With DFT (LDA), we obtain for Sn7SiC4Ge4 [Cm] (remark: doubtful: it includes the strain energy of another functional's geometry) a Si2CGe–Sn2CGe mixing energy (Pmc21 endmembers as reference) of -1.692 meV atom⁻¹.

Calculations on the point defect As_P in H2MnPCO6 [C2/m] (1 of 4 replaced) with DFT (PBEsol) yield a substitutional energy of 3.8 eV.